## TaHfSi4C6 (Cm)
DFT (r2SCAN) results
density of states within about 0.4 eV of the Fermi level: 0.264 states/eV per atom